[rev-vdW-DF2] HCOO_ads on ruthenium (10-15): shortest bond from adsorbate O to surface Ru = 2.06 Å, O-C bond length within the adsorbate = 1.27 Å, C-H bond length within the adsorbate = 1.10 Å